First-principles data

formula; system; functional; remark; ΔG_RC relative to isolated reactants (T = 25 °C) [kJ mol⁻¹]; Gibbs energy of I1 relative to the free reactants, bond broken and a new group on the center, at 25 °C [kJ mol⁻¹]; ΔG(separated reactants → TS2) for Ge–F bond formation with transfer of H at 25 °C [kJ mol⁻¹]; Gibbs free energy change at 25 °C from the separated reactants to the second intermediate, with the bond broken and a new group bonded to the central atom [kJ mol⁻¹]; relative free energy of the product complex (PC) at 25 °C, with the sum of the isolated reactants set to zero [kJ mol⁻¹]
Ge-Ge bond scission of the native-oxide-covered Ge model cluster Ge(OGeH3)2(GeH3)-GeH3 by HF2⁻ in water; direct reaction in 1 M etchant without forming an adduct, 3 extra explicit solvent waters; r²SCAN-D4/SMD//B3LYP-D4; this method missed its lab check; 23.3; 103.6; 109.6; 98.7; -6.2